r2SCAN+rVV10 on rev-vdW-DF2 geometries predicts that an ordered monolayer of the thiol C6H6S (R-SH → RS* + ½ H2, R = phenyl) on pristine (110) facet of Mo (remark: not checked against measurements; a small difference, which magnifies errors; at one density or more, a ring has leant over, and binds through its carbons) has a reaction energy ΔEr per molecule inserted into the monolayer (from 3.58 to 4.09 molecules/nm², negative if downhill) of -2.9 eV and a reaction energy ΔEr per molecule inserted into the monolayer (from 4.09 to 4.77 molecules/nm², negative if downhill) of -2.8 eV.
transition-state theory with Eckart tunneling on r2SCAN-D4//ωB97X-D3(BJ) gives the gas-phase reaction Ru(dmpd)2 + Si(OH)(NH2)3 → Ru(OSi(NH2)3)(dmpd) + Hdmpd (second reactant: a molecular model of a silanol on nitride; surface modeled: silicon nitride; Hdmpd: 2,4-dimethyl-1,3-pentadiene, dmpd: 2,4-dimethylpentadienyl) (remark: not checked against measurements) a log10 k at 100 °C (high-pressure limit, k in cm³ molecule⁻¹ s⁻¹) of -21.3, a log10 k at 200 °C (high-pressure limit, k in cm³ molecule⁻¹ s⁻¹) of -20.2, a log10 k at 300 °C (high-pressure limit, k in cm³ molecule⁻¹ s⁻¹) of -19.5 and a log10 k at 400 °C (high-pressure limit, k in cm³ molecule⁻¹ s⁻¹) of -19.0.
LAK on r2SCAN geometries gives an In atom (neighbours O at 2.05, 2.09, 2.10, 2.18 and 2.24 Å; nearest metal Zn at 2.98 Å; 3.6 Å from the defect) at an O vacancy holding one H (charge 0; as H on metal; the missing O was bonded to 3 In and 1 Zn; nearest metals Zn at 2.3 Å, In at 2.3 Å, In at 2.3 Å, In at 2.6 Å and In at 3.0 Å) in amorphous mixed oxide of indium, gallium and zinc in the atomic proportions 1:3:6 (remark: a learned potential made the glass; it may ionize in a larger cell; this form is never the stable one in HSE06) a site-projected s spin magnetisation (PAW sphere) of 0.003 electrons, a p-projected spin density integrated over the atomic PAW sphere of -0.001 electrons and a d-projected spin population within the atomic PAW sphere of 0.000 electrons.
DFT (r2SCAN) predicts that an O atom (bonded to 2 In and 1 Zn; 3.96 Å from the defect) at interstitial H (charge +1; as a hydroxyl; nearest metals Zn at 2.4 Å, Zn at 2.4 Å, Zn at 2.7 Å, In at 2.8 Å and Ga at 2.9 Å) in InGaZnO4 (amorphous, low density, 5.24 g/cm³) (remark: not checked against measurements; a learned potential made the glass; includes a lasting rearrangement of the glass; without the cell's charged background, about 0.2 eV higher per unit of positive charge; with the core hole its sign may differ) has an O 1s binding energy shift in the initial-state approximation, relative to the O mean in the pristine film of -0.58 eV and an initial-state O 1s core-level binding energy shift relative to the same atom in the defect-free structure of -0.03 eV.
PBEsol on HSE06 geometries predicts that the niobium–oxygen complex (Nb_Zr–O_i) in monoclinic zirconium oxide [P21/c] (charge 0, spin 1/2, about C1 symmetry, nucleus: O with 2 O at 2.03 to 2.31 Å and 3 Zr at 2.12 to 2.36 Å, part of the defect and with the most spin) (remark: this charge is never the stable one) has an isotropic hyperfine interaction with the oxygen-17 nucleus of -38.5 MHz, an anisotropic ¹⁷O hyperfine coupling constant b (A∥ = a + 2b) of -82.3 MHz, a ¹⁷O CQ of -6.78 MHz and an integrated spin magnetization in the atom's Voronoi volume of 0.522 electrons.
RPBE on rescaled r2SCAN geometries gives O at a vacancy trap on the Ta sublattice of TaTiN2 [I41/amd] (remark: not checked against measurements; the real crystal is probably full of vacancies, unlike this ideal one; the lone vacancy reconstructs, with one Ti atom moved from its own site to a site of Ta) a common logarithm of the vacancy content per matrix atom that puts half of the O in O–vacancy complexes at 100 °C of -13.2, a common logarithm of the vacancy content per matrix atom that puts half of the O in O–vacancy complexes at 400 °C of -7.5 and a common logarithm of the vacancy content per matrix atom that puts half of the O in O–vacancy complexes at 800 °C of -4.8.
r2SCAN+rVV10//rev-vdW-DF2 gives the reaction N2H4* → 2 NH2* on Ru(10-15) precovered with 2.2 tmm per nm² (1.35 nm² cell, tmm: trimethylenemethane) (remark: the same calculation in rev-vdW-DF2 missed its lab check on clean surfaces' barriers; the layer rearranges into a lower form than its reference; the layer has a lower arrangement that the search missed; counts from the reactant's rearranged layer; the search may have missed a lower arrangement of the layer) a barrier height from the adsorbed reactant to the transition state of 0.56 eV.
HSE06 on r2SCAN+rVV10 geometries gives Mg/Ge co-doped zinc-blende GaN (25% Mg and 25% Ge, as fractions of cation sites) (unstressed, disorder represented by a single Ga24Mg12Ge12N48 quasirandom cell) (remark: this method missed its lab check) a computed bandgap (counting any defect levels) of 2.5 eV.